Calculated properties

Formula & System & Method & Remark & Result \\
\hline
a bilayer of GaSe-type GaInS2 (S-In-Ga-S from the bottom) on HfSe2 in AbC BccB stacking & sites lettered from the bottom, anions in capitals, strained to a common lattice & r2SCAN+rVV10 & not checked against measurements & valence band maximum relative to the vacuum above (at Γ) -5.505 eV; share of the valence band maximum on layer 1 from the bottom 100 %; share of the valence band maximum on layer 2 from the bottom 0.00 %; conduction band minimum relative to the vacuum above (at M) -4.653 eV; share of the conduction band minimum on layer 1 from the bottom 99 %; share of the conduction band minimum on layer 2 from the bottom 1 % \\
single layer SiGeSe$_2$ of SnS type (upper: Si and Se, lower: Ge and Se) & structural relaxation initialized in a polar state & HSE06 on r2SCAN+rVV10 geometries & not checked against measurements; another form is lower than the polar one & valence band maximum relative to the vacuum above (at 0.76 of the way from Γ to X) -5.614 eV; conduction band minimum relative to the vacuum above (at 0.77 of the way from Γ to Y) -3.716 eV \\
antiparallel bilayer of GaSe-type InS on SnSe$_2$ in AbC BaaB stacking & anion positions in capital letters, lowest plane first, strained to remove the lattice mismatch & HSE06 on r2SCAN+rVV10 geometries & not checked against measurements & valence band maximum relative to the vacuum above (at 0.25 of the way from Γ to M) -6.616 eV; share of the valence band maximum on layer 1 from the bottom 100 %; share of the valence band maximum on layer 2 from the bottom 0.00 %; conduction band minimum relative to the vacuum above (at M) -5.149 eV; share of the conduction band minimum on layer 1 from the bottom 98 %; share of the conduction band minimum on layer 2 from the bottom 2 % \\
parallel-aligned GeI$_2$ homobilayer with AbC/AbC registry & stacking sequence read from the bottom up, capital letters denote anions & rev-vdW-DF2 with spin-orbit coupling & not checked against measurements & valence band maximum relative to the vacuum above (at 0.32 of the way from Γ to M) -5.870 eV; share of the valence band maximum on layer 1 from the bottom 50 %; share of the valence band maximum on layer 2 from the bottom 50 %; conduction band minimum relative to the vacuum above (at Γ) -3.973 eV; share of the conduction band minimum on layer 1 from the bottom 50 %; share of the conduction band minimum on layer 2 from the bottom 50 % \\
bilayer of GaSe-type Ga2SSe (S-Ga-Ga-Se from the bottom) on HfS2 in AbC AccA stacking & anion positions in capital letters, lowest plane first, strained to remove the lattice mismatch & LDA & not checked against measurements & valence band maximum relative to the vacuum above -5.978 eV; conduction band minimum relative to the vacuum above -5.181 eV \\
monolayer of TaOBr$_2$ isostructural with NbOI$_2$ & structural relaxation initialized in a polar state & r²SCAN & not checked against measurements; it has no polar well & valence band maximum relative to the vacuum above -5.662 eV; conduction band minimum relative to the vacuum above -4.476 eV \\
sheet of NbOI$_2$-type TaOClBr, Cl side up and Br side down & structural relaxation initialized in a polar state & HSE06 on r2SCAN+rVV10 geometries & not checked against measurements; it has no polar well & valence band maximum relative to the vacuum above (at X) -6.467 eV; conduction band minimum relative to the vacuum above (at Y) -4.592 eV \\
bilayer of H-WSeTe (Te-W-Se from the bottom) on H-WSeTe (Se-W-Te from the bottom) in AbA BcB stacking & stacking sequence read from the bottom up, capital letters denote anions & LDA & not checked against measurements & valence band maximum relative to the vacuum above -5.561 eV; conduction band minimum relative to the vacuum above -4.298 eV \\
α-In$_2$Se$_3$-type AlInTe$_3$ QL, atomic order Te-Al-Te-In-Te (bottom first) & polar form = fourfold metal below, reversed form = fourfold metal above, evaluated at the polar form's lattice & PBEsol & not checked against measurements & valence band maximum relative to the vacuum above -4.695 eV; conduction band minimum relative to the vacuum above -3.726 eV \\
monolayer Al$_2$Se$_2$Te in the α-In$_2$Se$_3$ structure with atomic sequence Se–Al–Te–Al–Se from bottom to top & optimized from a polar initial structure, lower metal tetrahedrally and upper metal octahedrally coordinated & r2SCAN+rVV10 & not checked against measurements; another form is lower than the polar one & valence band maximum relative to the vacuum above (at Γ) -5.741 eV; conduction band minimum relative to the vacuum above (at M) -4.954 eV \\
bilayer of α-In2Se3-type In2Te3 (fourfold side down) in AbBcA CaAbC stacking & stacking sequence read from the bottom up, capital letters denote anions & rev-vdW-DF2 & not checked against measurements; rough, as the gap is nearly or fully closed; a layer's own planes slip at some shifts, so it may keep its form only by symmetry & valence band maximum relative to the vacuum above -5.637 eV; conduction band minimum relative to the vacuum above -5.607 eV \\
antiparallel bilayer of Bi2Se3 in AbCaB CbAcB stacking & stacking sequence read from the bottom up, capital letters denote anions & HSE06 on r2SCAN+rVV10 geometries & not checked against measurements & valence band maximum relative to the vacuum above (at 0.05 of the way from Γ to M) -6.060 eV; share of the valence band maximum on layer 1 from the bottom 48 %; share of the valence band maximum on layer 2 from the bottom 52 %; conduction band minimum relative to the vacuum above (at Γ) -4.965 eV; share of the conduction band minimum on layer 1 from the bottom 56 %; share of the conduction band minimum on layer 2 from the bottom 44 % \\
an antiparallel bilayer of H-WTe2 on GaS in AbbA CbC stacking & sites lettered from the bottom, anions in capitals, strained to a common lattice & rev-vdW-DF2 with spin-orbit coupling & not checked against measurements & valence band maximum relative to the vacuum above (at K) -4.666 eV; share of the valence band maximum on layer 1 from the bottom 0.00 %; share of the valence band maximum on layer 2 from the bottom 100 %; conduction band minimum relative to the vacuum above (at K) -3.965 eV; share of the conduction band minimum on layer 1 from the bottom 0.00 %; share of the conduction band minimum on layer 2 from the bottom 100 % \\
bilayer of GaSe-type GaInS2 (S-Ga-In-S from the bottom) on ZrS2 in AbC BaaB stacking & anion positions in capital letters, lowest plane first, strained to remove the lattice mismatch & r2SCAN+rVV10 & not checked against measurements & valence band maximum relative to the vacuum above (at 0.21 of the way from Γ to K) -6.777 eV; share of the valence band maximum on layer 1 from the bottom 12 %; share of the valence band maximum on layer 2 from the bottom 88 %; conduction band minimum relative to the vacuum above (at M) -5.710 eV; share of the conduction band minimum on layer 1 from the bottom 99 %; share of the conduction band minimum on layer 2 from the bottom 1 % \\
bilayer of BiTeCl (Cl-Bi-Te from the bottom) on BiTeCl (Te-Bi-Cl from the bottom) in AbC BcA stacking & stacking sequence read from the bottom up, capital letters denote anions & optB86b-vdW & not checked against measurements & valence band maximum relative to the vacuum above -5.945 eV; conduction band minimum relative to the vacuum above -4.176 eV \\
bilayer of GaSe-type GaInSe2 (Se-In-Ga-Se from the bottom) on SnSe2 in AbC AccA stacking & anion positions in capital letters, lowest plane first, strained to remove the lattice mismatch & LDA & not checked against measurements & valence band maximum relative to the vacuum above -5.719 eV; conduction band minimum relative to the vacuum above -5.111 eV \\